| compound | symmetry | case | method | remark | result |
|---|---|---|---|---|---|
| Ge$_2$HfNbSi$_2$ | C2, monoclinic | - | rSCAN | doubtful: it includes the strain energy of another functional's geometry | formation energy per atom -0.42 eV per atom |
| ordered SnZnS$_{1.5}$Se$_{0.5}$ | P3m1, trigonal | - | WC | doubtful: it includes the strain energy of another functional's geometry | formation energy per atom -0.47 eV per atom |
| ordered In$_{0.5}$Al$_{0.5}$ScO$_3$ | R3, rhombohedral | +0.5% (0001) biaxial strain | PBEsol | - | calculated lowest direct bandgap 3.658 eV |
| Mn$_3$SiW$_2$ | P6$_3$/mmc, hexagonal | - | PBE | - | length of lattice vector a 4.776 Å; lattice constant c 7.727 Å |
| GePdPtSi | Pm, monoclinic | - | r2SCAN | - | density of states within about 0.2 eV of the Fermi energy 0.271 states/eV per atom |
| Mo$_3$Se$_4$Te$_4$Ti | P3m1, trigonal | - | LDA | - | density of states within about 0.4 eV of the Fermi energy 0.331 states/eV per atom |
| α-quartz BeF2 | P3121 | +1.5% shear strain between [11-20] and [0001] | PBE | - | CBM effective mass 0.67 mₑ |
| alpha-Bi$_2$O$_5$Se | Aem2, orthorhombic | -4.5% (100) biaxial strain | HSE06 | - | calculated electronic band gap 4.00 eV |
| LaF3 | Pnma | +1% uniaxial strain along [100], other dimensions held | PET-OMat-S (machine-learned potential) | without LO-TO splitting | highest optical phonon frequency at Γ 428 cm-1 |
| MgO$_3$Zn$_2$ | Cm, monoclinic | +1.2% (100) biaxial strain | r2SCAN | - | longest Zn bond length in the first coordination shell 2.000 Å; strain perpendicular to the (100) plane -1.346 % |
| ordered PbHf$_{0.5}$Ti$_{0.5}$O$_3$ | P4/mmm, tetragonal | - | PBE | - | formation energy per atom -2.35 eV per atom |
| C$_2$FV$_3$ | P$\bar{4}$m2, tetragonal | - | PET-OMat-S (machine-learned potential) | - | average volume per atom 11.0 Å3/atom |
| ordered PbSe$_{0.4}$Te$_{0.6}$ | C2/m, monoclinic | -0.5% (001) biaxial strain | PBEsol | - | longest Te bond length in the first coordination shell 3.250 Å; strain perpendicular to the (001) plane 0.311 % |
| ordered Ca$_{0.5}$Sr$_{0.5}$SnO$_3$ | I$\bar{4}$2m, tetragonal | - | MACE-MPA-0 (machine-learned potential) | without LO-TO splitting | highest optical phonon frequency at Γ 726 cm-1 |
| O$_3$S$_3$Y$_4$ | P2/m, monoclinic | - | r2SCAN | - | average volume per atom 18.7 Å3/atom |
| HfZr4CN4 | Imm2 | +1.5% shear strain between [100] and [001] | PET-OMAD-S (machine-learned potential) | - | energy relative to the unstrained structure 1.708 meV/atom; shear stress τ 3.081 GPa |
| Al$_3$As$_2$P | Cmc2$_1$, orthorhombic | ε = +3% along [010], all other strain components zero | RPBE | - | CBM effective mass 0.33 mₑ |
| AlInSe$_3$ | R$\bar{3}$, rhombohedral | - | r2SCAN | - | average volume per atom 23.1 Å3/atom |
| VFe7B4 | Cmm2 | - | PET-OMat-S (machine-learned potential) | - | average volume per atom 9.1 Å3/atom |
| AlFe$_2$Mo | Fm$\bar{3}$m, cubic | - | SevenNet-l3i5 (machine-learned potential) | - | arithmetic mean of the Voigt and Reuss shear moduli 53.29 GPa; aggregate Young's modulus Y (VRH) 148.5 GPa; second-order elastic constant C$_{11}$ 272.5 GPa; second-order elastic constant C$_{12}$ 212.2 GPa; second-order elastic constant C$_{44}$ 78.02 GPa; Voigt-Reuss-Hill Poisson ratio ν$_{VRH}$ 0.393 |
| ordered Ba$_{1.5}$Sr$_{0.5}$ZrO$_4$ | Amm2, orthorhombic | +1.5% [001] uniaxial strain | SevenNet-l3i5 (machine-learned potential) | - | energy relative to the unstrained structure 1.814 meV/atom; uniaxial stress (tension positive) 2.216 GPa |
| AgFeO$_2$ | C2/m, monoclinic | same cell size and shape as NaFeO$_2$ | PBEsol | - | density of states within about 0.4 eV of the Fermi energy 0.736 states/eV per atom; largest local magnetic moment (spin contribution) 3.150 Bohr magnetons |
| F$_8$SnTi | - | sheet | HSEsol | - | calculated lowest direct bandgap 6.040 eV |
| Hf3Zr2N5 | R-3m | - | PBE | - | length of lattice vector a 3.224 Å; lattice constant c 39.50 Å; mass per unit volume 11.04 g/cm3; mean nearest-neighbour (NN) spacing 2.266 Å; shortest Hf–neighbor distance in the first coordination shell 2.248 Å; longest Hf bond length in the first coordination shell 2.276 Å |
| GeHf$_2$O$_6$ | C222, orthorhombic | +2% (100) biaxial strain | PBE | - | average volume per atom 22.9 Å3/atom |
| AlB$_5$N$_6$ | R32, rhombohedral | +2% equibiaxial strain in (0001), other strain components zero | LDA | - | CBM effective mass 0.99 mₑ |
| C$_2$CrTi | R$\bar{3}$m, rhombohedral | -3.6% [0001] uniaxial strain | PET-OMat-S (machine-learned potential) | without LO-TO splitting | highest optical phonon frequency at Γ 700 cm-1 |
| BN$_2$Sb | P$\bar{3}$m1, trigonal | - | rev-vdW-DF2 | without LO-TO splitting | highest optical phonon frequency at Γ 734 cm-1 |
| C$_3$Ge$_3$Pb$_2$Si$_4$ | P3m1, trigonal | at 0.5 GPa | rev-vdW-DF2 | - | average volume per atom 17.9 Å3/atom |
| delta-AlHO$_2$ | Pmn2$_1$, orthorhombic | - | HSE06@PBE | - | calculated electronic band gap 7.98 eV |
| Mn2Fe2N | Pmma | - | MACE-MPA-0 (machine-learned potential) | - | arithmetic mean of the Voigt and Reuss shear moduli 90.47 GPa; aggregate Young's modulus Y (VRH) 227.3 GPa |
| Mn2MgF6 | P-3m1 | - | PBE | not the ground state | net spin moment 1.11 Bohr magnetons per atom |